Computed values

According to LAK on r2SCAN geometries, an O atom (neighbours Ga at 1.82 Å (which has 4 O), Ga at 1.86 Å (3 O), Zn at 1.97 Å (4 O); 3.42 Å from the defect) at an O vacancy holding one H (charge 0; as H on metal; the missing O was bonded to 2 Ga and 1 Zn; nearest metals Ga at 1.9 Å, Zn at 2.5 Å, Ga at 2.7 Å, Zn at 3.1 Å and Zn at 3.2 Å) in amorphous In-Ga-Zn-O (In:Ga:Zn = 1:1:2) (remark: not checked against measurements; a learned potential made the glass; this form is never the stable one in HSE06) has an isotropic ¹⁷O hyperfine constant a_iso of -70.9 MHz, a ¹⁷O hyperfine coupling Axx (smallest-magnitude principal value) of -58.6 MHz, an oxygen-17 principal hyperfine parameter A of intermediate magnitude of -58.9 MHz and a largest-magnitude ¹⁷O A-tensor principal component of -95.2 MHz. At the r2SCAN+rVV10 level, a substrate-free HfO₂ film 6 cation layers thick, cut parallel to the (110) plane of the non-polar Pbcn crystal (indices in the a, b, c = 4.9, 5.7, 5.2 Å setting, adsorbate-free) (remark: not checked against measurements) shows an avg. cation Bader charge, cation layer no. 1 from surface, avg. of both faces of 2.61 e, an avg. cation Bader charge, cation layer no. 2 from surface, avg. of both faces of 2.67 e and an avg. cation Bader charge, cation layer no. 3 from surface, avg. of both faces of 2.67 e. According to CCSD(T)//ωB97X-D3(BJ), the gas-phase ion-pair formation e⁻ + NiCpH → NiCp⁺ + H⁻ + e⁻ (remark: not checked against measurements) has a 0 K thermochemical threshold energy of 8.97 eV. According to LDA, Ba₃Zr₂O₇ (Ruddlesden-Popper) (stress-free, space group Cmcm, the ideal Ruddlesden-Popper cell's axes a ≤ b, single domain at 0 K and fixed strain) (remark: functionals give different space groups) has a directionally averaged static relative permittivity εr of 39.2, a static relative permittivity along the a axis of 46.7, a b-axis static dielectric constant of 46.7 and a static relative permittivity along the c axis of 24.3. According to HSE06, the Ni_Si defect in zinc-blende Si₀.₅Ge₀.₅ (ordered-alloy cell, N↑ − N↓ equivalent to 1 μB with defect charge -1 and 2 μB with defect charge -2) (remark: the spin is unsure) has a (-1/-2) defect level above the top of the valence band of 0.67 eV and a (-1/-2) defect level below the bottom of the conduction band of 0.42 eV. At the LDA on r2SCAN geometries level, 1/6[112̄](111) slip in copper (Fm3̄m) (εxx = εyy = +2%, with x and y in the plane) (remark: not checked against measurements) shows an unstable stacking energy, atoms relaxed only perpendicular to the fault plane of 225 mJ/m² and a GSFE at full slip (normal relaxation only) of 59.8 mJ/m². According to r²SCAN, an In atom (bonded to 6 O at 2.12 to 2.27 Å) in amorphous In-Ga-Zn oxide (In:Ga:Zn = 3:1:2) (defect-free, quenched sample 7) (remark: such values missed their lab check, which had only other elements; a learned potential made the glass; the sign means little, as η is near 1) has a QCC C_Q for In-115 of -122 MHz and an EFG asymmetry parameter η of 0.93. According to LAK on r2SCAN geometries, a Zn atom (bonded to 4 O; 2.34 Å from the defect) at interstitial H (charge -1; as a hydroxyl; nearest metals Zn at 2.3 Å, In at 2.6 Å, In at 2.7 Å, In at 2.8 Å and Ga at 2.9 Å) in low-density a-InGaZnO₄ model with ρ = 4.75 g·cm⁻³ (remark: such values missed their lab check; a learned potential made the glass; metals trap two of the electrons, and in HSE06 such forms are almost never as stable as charge +1; includes a lasting rearrangement of the glass) has a zinc-67 quadrupolar coupling C_Q of 23.9 MHz.